amorphous phase of In-Ga-Zn-O with 1:4:1 cation stoichiometry, In atom (bonded to 5 O; 2.01 Å from the defect) at an O vacancy (charge 0; the missing O was bonded to 1 In and 2 Ga; nearest metals Ga at 1.6 Å, Ga at 1.7 Å, In at 2.0 Å, Ga at 3.0 Å and Ga at 3.3 Å)
functional: r2SCAN
remark: such values missed their lab check, which had only other elements; a learned potential made the glass; the sign means little, as η is near 1
QCC C_Q for In-115: -175 MHz
ηQ: 0.93

Si, Cl in an interstitial position paired with substitutional Te, charge +1, atom: Te with 6 Si at 2.54 to 3.04 Å and 1 Cl at 2.73 Å, part of the defect
functional: r2SCAN ΔSCF
remark: such values missed their lab check, which had only other elements; one k-point can split like atoms by about 0.3 eV
Te 3d core-level shift with respect to Te_Si in the +2 charge state: -1.35 eV
Te 3d BE shift due to initial-state effects, relative to the Te-on-Si defect at q = +2: -1.24 eV
final-state contribution to the Te 3d core-level shift relative to Te on the Si site in charge state +2: -0.11 eV

second transition state in the aqueous cleavage of the Ge-Ge bond of GeH(GeH3)2-GeH3 (a cluster model of germanium) by water, 3 further explicit waters, in pure water, direct path with no adduct; at this point: H transfer
functional: B3LYP-D4/C-PCM
d(Ge–Ge) for the bond to the leaving group: 4.167 Å
modulus of the imaginary frequency ωi: 596 cm^-1

O vacancy in TiN(001)/a-HfO2/TiN(001), 2.2 Å from the outermost electrode layer at interface 2, site with 3 Hf + 1 Ti nearest neighbours, areal density 8.6×10¹³ cm⁻²
functional: HSE06
remark: one site in one model; the defect moves or rebonds away from this site
Bader charge transfer from defect to electrode, in electrons gained by the electrode: 1.09